Computed values

* InGaZnO4 (amorphous, surface OH: 6.9 nm⁻²), band of the rock of CH2 bonded to C and Zn (mixed with the rock of CH3 bonded to C; one mode per cell) at the reacting site before the step O-H* + O-ZnEt* → (O)2Zn* + C2H6 (earlier: ZnEt2 binds at O-H and loses Et as C2H6), 1.2 nm² cell: r2SCAN+rVV10 (remark: such values missed their lab check in r2SCAN+rVV10; one small patch, and a learned potential made the glass) harmonic wavenumber 637 cm-1, harmonic wavenumber with D in place of H 485 cm-1
* the aqueous oxidation of the Si-Sb bond of SiF3-SbH2 (a cluster model of antimony-doped silicon) by HO2⁻, 3 further explicit waters, etchant at 1 mol/L, multistep oxidation: ωB97M-V/SMD//B3LYP-D4 (remark: this method missed its lab check) gas-phase electronic part of the Gibbs energy barrier at 25 °C 30.0 kJ/mol, continuum solvation part of the Gibbs energy barrier at 25 °C 0.5 kJ/mol, zero-point part of the Gibbs energy barrier at 25 °C -4.8 kJ/mol, thermal enthalpy part of the Gibbs energy barrier at 25 °C 0.0 kJ/mol, entropic (-TΔS) part of the Gibbs energy barrier at 25 °C -0.8 kJ/mol
* Wulff-shaped particle of brookite (Pbca) TiO2, with water at a chemical potential of -1.0 eV from a free molecule's energy at 0 K, from bulk and surface energies alone: r2SCAN+rVV10 (remark: this method missed its lab check; probably wrong, as the bulk phases come out in the wrong order) equivalent sphere diameter above which it is more stable than the rutile (P42/mnm) phase (at that phase's density) 5.6 nm
* hexagonal Co (cobalt) (space group P63/mmc, #194), in shear on (0001) along [2-1-10], other stresses relaxed: GGA-PBEsol volume change (at 1.4% shear strain) 0.0 %, volume change (at 3.5% shear strain) 0.1 %, volume change (at 7% shear strain) 0.3 %, volume change (at 10.5% shear strain) 0.6 %
* Ge(100)-(2×1)-H with singly H-terminated dimer atoms, reaction Ge-H* + GaMe3 → Ge-Me* + GaHMe2 (ligand's swap with surface hydrogen), 1.28 nm² cell: r2SCAN+rVV10 length of the new Ge-C bond in the product 1.98 Å
* bare W(110), surface W atom (bonded to H and 10 W, and to 2 C of the adsorbate; 0.1 Å above the adsorbate-free surface's top heavy atom) beside intact adsorbed butanal, coverage 0.88 per nm²: r2SCAN ΔSCF on r2SCAN+rVV10 geometries (remark: its lab check passed, but had no case like this) core-level W 4f7/2 binding energy (from the Fermi level, calibrated to one measured line) 31.37 eV, core-level W 4f7/2 binding-energy shift (relative to the substrate's own line) -0.02 eV, initial-state part of the W 4f7/2 shift (relative to the substrate's own line) 0.12 eV, final-state (screening) part of the W 4f7/2 shift (relative to the substrate's own line) -0.14 eV
* H at an interstitial site in amorphous In-Zn oxide (In:Zn = 1:5 at. ratio), charge -1, with H bonded to Zn at 1.66 Å, Zn at 1.68 Å, and 2.56 Å from the nearest O: r²SCAN (remark: a learned potential made the glass; this method's wavenumbers just missed their lab check) highest harmonic wavenumber of H 1450 cm-1
* V_N–O pair near the Si3N4/Al0.25Ga0.75N heterointerface on the polar faces, 1.4 Å into the amorphous Si3N4 from interface 2, the N face, (000-1), of Al0.25Ga0.75N against Si3N4: HSE06 (remark: one site in one model) net spin moment (charge state 0) 1 μB, length of the O atom's shortest bond, to Si (charge state 0) 1.620 Å, intrinsic atomic orbital (IAO) charge of the O atom (charge state 0) -0.87 e, largest Hirshfeld spin of one atom, on Si (charge state 0) 0.51 μB
* C on Si's site near the interface of SiO2 on 4H-SiC(11-20), 0.9 Å into the 4H-SiC from interface 1, at a site bonded to 3 C + 1 O: HSE06 (remark: one site in one model) net spin moment (charge state +2) 0.00 μB, length of the C atom's shortest bond, to O (charge state +2) 1.297 Å, intrinsic atomic orbital (IAO) charge of the C atom (charge state +2) 0.40 e
* Al(C2H5)Cl2 adsorbed on the Al/Cu-terminated (001) surface of η2-CuAl, indexed with b < c < a: detailed balance with unit sticking on r2SCAN+rVV10//rev-vdW-DF2 (remark: the same calculation in rev-vdW-DF2 missed its lab check on binding energies) log10 of the desorption rate constant in s⁻¹ (200 °C) -6.2, log10 of the desorption rate constant in s⁻¹ (300 °C) -2.1, log10 of the desorption rate constant in s⁻¹ (400 °C) 0.8
* a bilayer of HfSSe (S-Hf-Se from the bottom) on ZrS2 in AbC BcA stacking, sites lettered from the bottom, anions in capitals, strained to a common lattice: r2SCAN+rVV10 (remark: not checked against measurements) energy relative to AbC AbC stacking 20.78 meV per unit cell, interlayer spacing between the facing atomic planes 3.140 Å, electrostatic potential step (vacuum above minus below) -38.2 mV, interlayer shear mode of rigid layers 11.6 cm-1, interlayer breathing mode of rigid layers 33.0 cm-1, electron transfer from the lower layer to the upper -0.41 ×10¹² cm⁻²
* fluorinated w-ZnO(10-10) (11.9 F/nm²), ligand transfer F* + In(CH3)3 → CH3* + InF(CH3)2, which hands CH3 to a top Zn atom (originally bonded to 4 F and 1 O), 1.34 nm² cell: HSE06-D3(BJ)//r2SCAN+rVV10 (remark: r2SCAN+rVV10 missed its lab check on barriers; a higher saddle may lie on the way; a more strongly bound state lies off this path; the barrier may be largely the molecule's release from another site; the surface is metastable, as it has a lower form) overall barrier (largest rise from any state to a later one, desorption included) 1.55 eV
* V_O near an interface of HfO2/SiO2/Si(001), 4.6 Å into the amorphous HfO2 from interface 3, the second interface of SiO2 with HfO2, at a site bonded to 3 Hf: r²SCAN (remark: one site in one model; shallow levels aren't counted; includes a wider rearrangement of the stack; a lower structure may be missing) stable charge with the Fermi level at the VBM of Si 2 e, stable charge with the Fermi level at the CBM of Si 0.00 e
* 2H-MoS2 (P63/mmc) with Nb on 3.12% of the Mo sites (5.8×10²⁰ cm⁻³), bulk layered crystal, periodic array of neutral dopants, at the undoped r2SCAN+rVV10 lattice, no spin-orbit coupling: HSE06 on r2SCAN+rVV10 geometries (remark: not checked against measurements) Fermi level below the valence band edge 0.325 eV, Fermi level below the conduction band edge 1.725 eV
* α-quartz germanium dioxide, P-vacancy pair (P_Ge–V_O), charge -1, atom: Ge with 3 O at 1.77 to 1.79 Å and 1 Ge at 2.48 Å, 1.4 Å from the defect: r2SCAN ΔSCF (remark: such values missed their lab check; less sure, as charge may have moved towards the hole) core-level Ge 2p binding-energy shift (relative to the perfect crystal) -0.78 eV, final-state (screening) part of the Ge 2p shift (relative to the perfect crystal) -0.47 eV
* tetragonal ordered In0.5Al0.5P (space group P-4m2, #115), Ir on the Al site (Ir_Al): r2SCAN with HSE06 band edges (remark: a charge may not be stable) highest stable charge 2 e, lowest stable charge -2 e
* β-gallium oxide (space group C2/m, #12), Zr-vacancy pair (Zr_Ga–V_Ga), on the Ga site with 4 O neighbours at a mean 1.84 Å and the Ga site with 6 O neighbours at a mean 2.00 Å, net spin 1 μB at charge -1 and 0 μB at charge -2, in a metastable form at charge -1 and -2: r2SCAN + one-dimensional multiphonon theory with HSE06 coupling (remark: one charge is never the lowest (negative U); such values missed their lab check badly, and real capture can be far faster) direct multiphonon capture cross-section at 300 K (electron capture at charge -1) 1.7e-18 cm²
* CdSe (space group P63mc), As on Se's site at the I2 stacking fault on (0001), charge -1, relative to its site in the bulk on the polar fault's lower-energy side: HSE06 on r2SCAN geometries (VASP) (remark: not checked against measurements; uncertain by about 0.01 eV from the potential step across the fault) site energy (0.4 Å from the fault's middle towards the anion face, in cubic stacking) 0.014 eV, site energy (3.1 Å from the fault's middle towards the cation face, in cubic stacking) -0.004 eV
* gas-phase exchange reaction Sc(N(CH3)2)3 + SiH2Cl2 → Sc(N(CH3)2)2Cl + SiH2ClN(CH3)2: ωB97X-D3(BJ) Sc-N distance (reacting bond in the first reactant) 2.00 Å, Sc-N Mayer bond order (reacting bond in the first reactant) 0.88, Hirshfeld charge on the Sc in the first reactant 0.68 e, Si-Cl distance (reacting bond in the second reactant) 2.04 Å, Si-Cl Mayer bond order (reacting bond in the second reactant) 1.18, Hirshfeld charge on the Si in the second reactant 0.35 e
* WZ Zn0.67Mg0.33O(0001) between Mo-terminated MoN(0001) plates with no voltage across them, 8 cation planes thick, ordered alloy with zigzag chains of the rarer cation, NiAs-type MoN strained to fit the film, single domain, planes counted from the interface that the polarization points away from: r2SCAN+rVV10 (remark: not checked against measurements; an interface reacted) density of states at the Fermi level in cation plane 1 0.017 per eV per cation, density of states at the Fermi level in cation plane 2 0.0026 per eV per cation, density of states at the Fermi level in cation plane 3 0.0032 per eV per cation, density of states at the Fermi level in cation plane 4 0.0046 per eV per cation, density of states at the Fermi level in cation plane 5 0.0066 per eV per cation, density of states at the Fermi level in cation plane 6 0.0095 per eV per cation
* hydroxylated (-111) surface of monoclinic HfO2 with 2.3 terminal and 2.3 bridging OH groups per nm², surface O atom (bonded to 3 Hf, and to Hf of the adsorbate; 1.3 Å below the adsorbate-free surface's top heavy atom) beside the adsorbed product of the step O-Hf(OtBu)3* + H2O → O-Hf(OH)(OtBu)2* + tBuOH (earlier: Hf(OtBu)4 binds at O-H and loses OtBu as tBuOH), coverage 0.76 per nm²: HSE06 ΔSCF on r2SCAN+rVV10 geometries (remark: its lab check passed, but had no case like this; the product may have lower forms) core-level O 1s binding energy (from the vacuum level of the adsorbate-free surface, calibrated to one measured line) 535.36 eV, core-level O 1s binding-energy shift (relative to the substrate's own line) 0.16 eV
* Zn4SeS3 (space group P-43m), Cl on S's site, an ordered alloy: DD-RSH-CAM distance from the Cl atom to its nearest neighbour, Zn (charge +1) 2.54 Å, displacement of the Cl atom from the lattice site (charge +1) 0.00 Å, distance from the Cl atom to its nearest neighbour, Zn (charge -1) 2.30 Å, displacement of the Cl atom from the lattice site (charge -1) 0.86 Å
* Si0.5Ge0.5(100) with Si–OH and Ge–H on every dimer, alternating sides along the dimer row, surface Ge atom (bonded to H and 2 Ge, and to C of the adsorbate; 1.4 Å below the adsorbate-free surface's top heavy atom) beside reacted CO (inserted into a surface Ge-Si bond), coverage 0.82 per nm²: r2SCAN on r2SCAN+rVV10 geometries (remark: one random arrangement of the alloy; other products may be lower) Bader charge of Ge (ground state) 0.58 e, Bader charge of Ge (with the core hole, counting its charge) 0.34 e
* amorphous In-Ga-Zn oxide (In:Ga:Zn = 1:3:6), O atom (bonded to 2 Ga and 1 Zn; 3.60 Å from the defect) at interstitial H (charge +1; as a hydroxyl; nearest metals Ga at 2.4 Å, Ga at 2.5 Å, Zn at 2.6 Å, Zn at 2.7 Å and Ga at 2.9 Å): LAK on r2SCAN geometries (remark: such values missed their lab check; a learned potential made the glass) quadrupole coupling C_Q of ¹⁷O 4.48 MHz